compound	symmetry	case	functional	remark	result
Mo2SSe3	P3m1	+1.5% shear strain between [1-100] and [11-20]	PBE+D3(BJ)	-	hole mass (harmonic mean over directions) 0.890 m_e; energy relative to the unstrained cell 1.013 meV/atom; shear stress 1.143 GPa
ZnPdO2	Pmna	-1% biaxial strain in the (010) plane	DFT-PBE	-	hole mass (harmonic mean over directions) 1.252 m_e; energy relative to the unstrained cell 1.389 meV/atom; mean in-plane stress, positive in tension -1.701 GPa
In1 N6 Sc1 Y4	P6̄m2	-	DFT-PBEsol	-	hole mass (harmonic mean over directions) 0.249 m_e
Ba2 Hf3 O9 Sr1	Amm2	on the lattice of Ba2SrTi3O9	DFT-PBEsol	doubtful	hole mass (harmonic mean over directions) 0.565 m_e
Sc2Ge2Se5	P-3m1	-	DFT-PBE	-	hole mass (harmonic mean over directions) 0.643 m_e
O8 Ti3 Zr1	Cmmm	-0.8% biaxial strain in the (010) plane	GFN1-xTB (tight binding)	-	hole mass (harmonic mean over directions) 0.877 m_e; energy relative to the unstrained cell 1.588 meV/atom; mean in-plane stress, positive in tension -3.312 GPa
Al1 Cu2 In1 O4	P6̄m2	at 2 GPa	DFT-PBEsol	doubtful: the differences between the cells may be largely numerical noise or rounding	hole mass (harmonic mean over directions) 1.392 m_e
Al2 La1 O6 Ti1	I4̄2m	at 1.5 GPa	DFT-r2SCAN	-	hole mass (harmonic mean over directions) 1.918 m_e; largest spin moment on one atom 0.744 μB
Ag2 C1 O3	C2/c	on the lattice of K2CO3	r2SCAN+D3(BJ)	doubtful	hole mass (harmonic mean over directions) 6.811 m_e
Al3 Ga1 In2 N6	Cm	-1.5% biaxial strain in the (001) plane	DFT-PBEsol	-	hole mass (harmonic mean over directions) 1.222 m_e; energy relative to the unstrained cell 5.521 meV/atom; mean in-plane stress, positive in tension -4.816 GPa
β-K2CO3	C2/c	+1.5% uniaxial strain along [010]	DFT-PBE	doubtful	hole mass (harmonic mean over directions) 4.569 m_e
PbSrZr2O6	P4mm	-	DFT-PBE	doubtful	hole mass (harmonic mean over directions) 1.957 m_e